Simulation summary

Formula & Symmetry & System & Theory & Result \\
\hline
Ir5Ru9 & #156 & - & r²SCAN & unit cell dimension a 2.715 Å; unit-cell edge length c 30.18 Å \\
Ba2LaO6Ta & #148 & Nb_Ta defect, 14.3% Nb substitution & HSE06 & unit cell dimension a 6.140 Å; unit-cell edge length c 14.79 Å; ⟨d⟩ from the doped site to its 6 NNs 1.996 Å; ΔV_atom/V_atom -0.042 % \\
stannite-type CdCu2S4Sn & - & Mn_Sn defect, 1 out of 4 & r²SCAN & unit cell dimension a 5.564 Å; unit-cell edge length c 10.79 Å; ⟨d⟩ from the doped site to its 4 NNs 2.325 Å; ΔV_atom/V_atom -1.546 % \\
FePd12Ti3 & #187 & - & PBEsol & unit cell dimension a 5.468 Å; unit-cell edge length c 8.883 Å \\
MgPt6Ti & #123 & - & r²SCAN & unit cell dimension a 3.926 Å; unit-cell edge length c 7.818 Å \\
C3N5Nb8 & #38 & B_C defect (site 2 of 3), 1 out of 6 & r²SCAN & unit cell dimension a 3.000 Å; unit-cell edge length b 11.46 Å; unit-cell edge length c 10.39 Å; ⟨d⟩ from the doped site to its 6 NNs 2.256 Å; ΔV_atom/V_atom 0.689 % \\
Y5Ir2Ga & Fmmm & Sn substituting for Ga, 1 in 4 & r²SCAN & unit cell dimension a 10.90 Å; unit-cell edge length b 10.90 Å; unit-cell edge length c 13.36 Å; ⟨d⟩ from the doped site to its 10 NNs 3.303 Å; ΔV_atom/V_atom 0.978 % \\
Ca2O7Ru2 & #141 & - & r²SCAN & unit cell dimension a 7.187 Å; unit-cell edge length c 10.16 Å \\
As2Li3Y & #12 & Sb_As defect, 1 out of 8 & r²SCAN & unit cell dimension a 7.389 Å; unit-cell edge length b 4.263 Å; unit-cell edge length c 6.841 Å; ⟨d⟩ from the doped site to its 10 NNs 2.884 Å; ΔV_atom/V_atom 2.791 % \\
Ag4Cu5 & P3m1 & Mg substituting for Ag (site 2 of 4), 6.25% Mg & r²SCAN & unit cell dimension a 2.751 Å; unit-cell edge length c 19.54 Å; ⟨d⟩ from the doped site to its 12 NNs 2.846 Å; ΔV_atom/V_atom -0.031 % \\
Si2Ti & #153 & - & r²SCAN & unit cell dimension a 4.708 Å; unit-cell edge length c 6.556 Å \\
ORa & #194 & - & HSE06 & unit cell dimension a 3.911 Å; unit-cell edge length c 6.786 Å; density 8.944 g/cm3; ⟨dNN⟩ 2.824 Å; minimum interatomic distance 2.824 Å \\
InSiTe3 & #162 & - & r2SCAN+D3(BJ) & unit cell dimension a 7.074 Å; unit-cell edge length c 7.216 Å \\
SrRuOsO6 & P312 & N substituting for O, 16.7% N & r²SCAN & unit cell dimension a 5.287 Å; unit-cell edge length c 5.254 Å; ⟨d⟩ from the doped site to its 2 NNs 1.839 Å; ΔV_atom/V_atom 0.127 % \\
BaWO4 & C2/c & Ni substituting for W, 1 in 4 & HSE06 & unit cell dimension a 5.629 Å; unit-cell edge length c 12.86 Å; ⟨d⟩ from the doped site to its 4 NNs 1.722 Å; ΔV_atom/V_atom 0.046 % \\
Fe3Ir & #123 & - & PBEsol & unit cell dimension a 4.123 Å; unit-cell edge length c 2.884 Å \\
As3BrO6Pb2 & #11 & Te_Br defect, 1 out of 4 & HSE06 & unit cell dimension a 8.425 Å; unit-cell edge length b 5.392 Å; unit-cell edge length c 10.97 Å; ⟨d⟩ from the doped site to its 21 NNs 3.853 Å; ΔV_atom/V_atom 0.488 % \\
AgNi2Zr2 & #127 & - & r²SCAN & unit cell dimension a 7.096 Å; unit-cell edge length c 3.271 Å \\
PbPdTi & #216 & Ga_Pb defect, 1 out of 8 & r²SCAN & unit cell dimension a 6.232 Å; ⟨d⟩ from the doped site to its 4 NNs 2.584 Å; ΔV_atom/V_atom -1.729 % \\
Al8Fe4Sc & #139 & Ru_Fe defect, 1 out of 8 & PBEsol & unit cell dimension a 8.545 Å; unit-cell edge length c 4.991 Å; ⟨d⟩ from the doped site to its 10 NNs 2.561 Å; ΔV_atom/V_atom 1.448 % \\
GaGeSb & #164 & - & PBEsol & unit cell dimension a 4.224 Å; unit-cell edge length c 10.40 Å \\
Pb3O4 & P42/mbc & Hf substituting for Pb (6-fold site), 1 in 12 & HSE06 & unit cell dimension a 8.940 Å; unit-cell edge length c 6.560 Å; ⟨d⟩ from the doped site to its 6 NNs 2.104 Å; ΔV_atom/V_atom -0.869 % \\
AgCuHgSe4Si & #82 & Au_Hg defect, 1 out of 4 & r²SCAN & unit cell dimension a 5.865 Å; unit-cell edge length c 11.11 Å; ⟨d⟩ from the doped site to its 4 NNs 2.622 Å; ΔV_atom/V_atom -0.908 % \\
1T-HfSe2 & - & Ru_Hf defect, 11.1% Ru substitution & r2SCAN+rVV10 & unit cell dimension a 3.710 Å; unit-cell edge length c 6.202 Å; ⟨d⟩ from the doped site to its 6 NNs 2.572 Å; ΔV_atom/V_atom -2.292 % \\